{"compound": "chalcopyrite-type P2SnZn", "system": "antimony replacing tin (Sb_Sn), substituted fraction x = 1/8", "method": "PET-OMat-S+D3(BJ) (machine-learned potential)", "ΔE_sub [eV]": 1.10}
{"compound": "NiPtZn2", "system": "(110)-oriented film, thickness ≈ 9 Å, indexed as {101} in the underlying tetragonal cell, Pd substituted for the outermost Ni", "method": "DFT-PBE", "remark": "doubtful", "average DOS within approximately ±0.2 eV of the Fermi level [states/eV per atom]": 0.321}